We ran B2GP-PLYP-D3(BJ)//ωB97X-D3(BJ) on the gas-phase dissociative ionization e⁻ + Hf(NMe2)4 → Hf(NMe2)3 + NMe2⁺ (rearranged) + 2 e⁻ (remark: not checked against measurements) and found that its thermochemical threshold at 0 K is 9.92 eV.
When the band of the antisymmetric deformation of CH3 bonded to N (mixed with the umbrella of CH3 bonded to N; 12 modes per cell) at the reacting site after the step B-O-H* + Hf(NMe2)4 → B-O-Hf(NMe2)3* + HNMe2 (earlier: BCl3 binds at O-H and loses Cl as HCl, then H2O replaces the grafted group's Cl with OH, releasing HCl (twice)) on hydroxylated (101) face of α-cristobalite SiO2 with 4.9 OH nm⁻² present as single silanols (cell area 1.6 nm²) is calculated with rev-vdW-DF2 (remark: not checked against measurements; the product may have lower forms), the surface-normal component of the infrared intensity per cell is 23 km/mol.
We ran ωB97M-V/SMD//B3LYP-D4 with no outer waters on the aqueous conversion of [Mo(OH)4(H2O)2] and C2H5NO2 into [Mo(C2H4NO2)(OH)3(H2O)] with elimination of 2 H2O (ligand, in any protonation state: glycinate) (remark: not checked against measurements, and ωB97M-V/SMD's mean absolute error on binding constants is 9.3 log units) and found that its log10 equilibrium constant (25 °C) is 8.9 and its standard Gibbs energy of reaction (ΔrG°) at 25 °C is -50.8 kJ/mol.
We ran transition-state theory with Eckart tunneling on ωB97M-V//ωB97X-D3(BJ) on the ligand redistribution VCl4(g) + SiH(CH3)3(g) → VHCl3(g) + SiCl(CH3)3(g) (remark: not checked against measurements) and found that its log10 of the reaction efficiency k/k_coll at 100 °C in the high-pressure limit is -15.6, its log10 of the reaction efficiency k/k_coll at 200 °C in the high-pressure limit is -13.4, its log10 of the reaction efficiency k/k_coll at 300 °C in the high-pressure limit is -11.9 and its log10 of the reaction efficiency k/k_coll at 400 °C in the high-pressure limit is -10.9.